| Formula | Space group | System | Functional | Remark | Result | experiment |
|---|---|---|---|---|---|---|
| HfMoZrSnSe8 | P-1 | - | r2SCAN+rVV10 | - | density of states within about 0.4 eV of the Fermi level 0.415 states/eV per atom; energy of mixing from HfMoSn2Se8 and HfMoZr2Se8 in the C2/m structure 20.01 meV/atom | - |
| TiIrCoAl | F-43m | Cu substituting for Ir, 1 in 8 | r2SCAN+rVV10 | - | density of states within about 0.4 eV of the Fermi level 0.353 states/eV per atom; net spin moment of the cell 9.92 μB; largest spin moment on one atom 1.399 μB | - |
| CsKSiF6 | F-43m | - | DFT-LDA | - | formation energy -3.37 eV per atom | - |
| Mg2ZrFeRh4 | P4/mmm | cadmium on the magnesium site (Cd_Mg) (site 2 of 2), sublattice concentration 1/8 | DFT (PBEsol) | - | substitution energy 0.54 eV | - |
| pyrochlore Gd2Ti2O7 | - | - | SCAN+rVV10 | - | calculated widest gap near the Fermi level 3.239 eV; calculated gap between filled and empty levels 3.239 eV | band gap = 3.5 eV (cubic pyrochlore) |
| ordered Hf1.5Zr0.5Co | Pmc2_1 | gold on the cobalt site (Au_Co) (next to 5 Hf and 2 Zr), sublattice concentration 1/8 | PET-OMat-S (machine-learned potential) | - | substitution energy 0.02 eV | - |
| FeCoSi | P-62m | (10-10) surface, 15.2 Å film | DFT (PBEsol) | - | density of states within about 0.2 eV of the Fermi level 1.045 states/eV per atom; spin polarisation near the Fermi level -64.01 %; largest spin moment on one atom 2.368 μB | - |
| InGa4PN3Sb | Cm | - | WC | - | density of states within about 0.4 eV of the Fermi level 0.149 states/eV per atom | - |
| AuIn2SnBi | P3m1 | (11-20) surface, 9.0 Å film | TM | doubtful | density of states within about 0.2 eV of the Fermi level 0.419 states/eV per atom | - |
| La7Bi3N2 | I4/mmm | In substituting for Bi (9-fold site), 1 in 6 | r2SCAN meta-GGA | - | density of states within about 0.4 eV of the Fermi level 0.730 states/eV per atom | - |
| Bi2Si3O9 | P63/m | Ru substituting for Si, 1 in 6 | DFT (PBEsol) | doubtful | calculated widest gap near the Fermi level 1.271 eV | - |
| MgCdZnS3 | Imm2 | (010) surface, t_film = 7.9 Å | HSE06 hybrid DFT | - | calculated smallest direct gap 3.290 eV | - |
| Zr3O | R-3c | (10-10) surface, t_film = 6.5 Å | r2SCAN+rVV10 | - | density of states within about 0.2 eV of the Fermi level 0.660 states/eV per atom | - |
| Mn2SSe2 | R-3m | sheet, 2 layers | rVV10 | - | cleavage energy 0.48 J/m² | - |
| FeCN2 | P6_3/mmc | (11-20) surface, t_film = 6.1 Å | DFT (PBEsol) | not the ground state | surface energy 0.49 J/m² | - |
| NiAs-type BaO | P63/mmc | (10-10) surface, 6.5 Å film | HISS | - | calculated smallest direct gap 2.393 eV | bulk BaO (NaCl type, Fm-3m): smallest direct gap = 3.98 eV (single crystal, 2 K, direct gap at X point) |